PbSr4Te5 (space group I4/m, No. 87), light: 638, lifetime: 1, gap: HSE06, bands: semilocal
functional: AMSET (on r²SCAN's bands)
electron mobility in the cell: 30.6 cm²/(V s)
μh in the photovoltaic cell: 8.9 cm²/(V s)

Al2GaLiAs2Se2 (space group P-4m2, No. 115), light: 520, lifetime: 1, gap: HSE06, bands: semilocal, shift: -0.15
functional: AMSET (on r²SCAN's bands)
remark: with an input set by hand
electron mobility in the cell: 435.6 cm²/(V s)
μh in the photovoltaic cell: 58.7 cm²/(V s)

Ga2In3Cu3P2S6 (space group I-42m, No. 121), light: 638, lifetime: 1, gap: HSE06, bands: semilocal
functional: AMSET (on r²SCAN's bands)
electron mobility in the cell: 869.1 cm²/(V s)
μh in the photovoltaic cell: 42.3 cm²/(V s)

Te2S4 (space group C2/m, No. 12), light: 520, lifetime: 1, gap: HSE06, bands: semilocal, shift: -0.15
functional: AMSET (on r²SCAN's bands)
remark: with an input set by hand
electron mobility in the cell: 32.9 cm²/(V s)
μh in the photovoltaic cell: 28.6 cm²/(V s)

Cu2MgGeSe4 (space group I-4), light: sun, lifetime: 1, gap: HSE06, bands: hse06
functional: AMSET (on HSE06's bands)
electron mobility in the cell: 1082.3 cm²/(V s)
μh in the photovoltaic cell: 96.1 cm²/(V s)

Ga3In2Cu3P2S6 (space group I-42m, No. 121)
functional: AMSET (on r²SCAN's bands)
electron mobility in the cell: 787.8 cm²/(V s)
μh in the photovoltaic cell: 50.8 cm²/(V s)

Ga2ZnSe4 (space group P-42c, No. 112), light: 520, lifetime: 1, gap: HSE06, bands: semilocal
functional: AMSET (on r²SCAN's bands)
electron mobility in the cell: 281.7 cm²/(V s)
μh in the photovoltaic cell: 31.1 cm²/(V s)

Ca2PbTe3 (space group Immm), light: 638, lifetime: 1, gap: G0W0, bands: semilocal
functional: AMSET (on r²SCAN's bands)
electron mobility in the cell: 52.3 cm²/(V s)
μh in the photovoltaic cell: 60.6 cm²/(V s)

Pb2K2O3 (space group I213, No. 199), light: 450, lifetime: 1, gap: HSE06, bands: semilocal
functional: AMSET (on r²SCAN's bands)
electron mobility in the cell: 83.5 cm²/(V s)
μh in the photovoltaic cell: 175.7 cm²/(V s)

BiPb2TlO4 (space group Cmm2, No. 35)
functional: AMSET (on r²SCAN's bands)
electron mobility in the cell: 96.1 cm²/(V s)
μh in the photovoltaic cell: 9.7 cm²/(V s)

ZnTe (space group R3m, No. 160), light: 520, lifetime: 1, gap: HSE06, bands: semilocal
functional: AMSET (on r²SCAN's bands)
electron mobility in the cell: 841.5 cm²/(V s)
μh in the photovoltaic cell: 80.4 cm²/(V s)

TeS7 (space group P21, No. 4), light: 450, lifetime: 1, gap: HSE06, bands: semilocal
functional: AMSET (on r²SCAN's bands)
electron mobility in the cell: 22.3 cm²/(V s)
μh in the photovoltaic cell: 12.7 cm²/(V s)

In2MgTe4 (space group I-4, No. 82), light: 520, lifetime: 1, gap: G0W0, bands: semilocal
functional: AMSET (on r²SCAN's bands)
electron mobility in the cell: 241.7 cm²/(V s)
μh in the photovoltaic cell: 38.0 cm²/(V s)

Ca2AsI (space group Fd-3m, No. 227), light: 450, lifetime: 1, gap: HSE06, bands: semilocal
functional: AMSET (on r²SCAN's bands)
electron mobility in the cell: 27.3 cm²/(V s)
μh in the photovoltaic cell: 7.4 cm²/(V s)

TeS5 (space group C2), light: 450, lifetime: 1, gap: HSE06, bands: semilocal
functional: AMSET (on r²SCAN's bands)
electron mobility in the cell: 15.0 cm²/(V s)
μh in the photovoltaic cell: 29.4 cm²/(V s)

In2ZnP2Te (space group Pmn21, No. 31)
functional: AMSET (on r²SCAN's bands)
electron mobility in the cell: 1510.7 cm²/(V s)
μh in the photovoltaic cell: 150.2 cm²/(V s)

ZnMgKSbTe (space group Pnma, No. 62), light: 638, lifetime: 1, gap: HSE06, bands: semilocal, shift: 0.62
functional: AMSET (on r²SCAN's bands)
remark: with an input set by hand
electron mobility in the cell: 61.3 cm²/(V s)
μh in the photovoltaic cell: 35.5 cm²/(V s)

AlGa5In4Cu10S20 (space group I-4, No. 82), light: 638, lifetime: 1, gap: HSE06, bands: semilocal
functional: AMSET (on r²SCAN's bands)
electron mobility in the cell: 606.6 cm²/(V s)
μh in the photovoltaic cell: 32.9 cm²/(V s)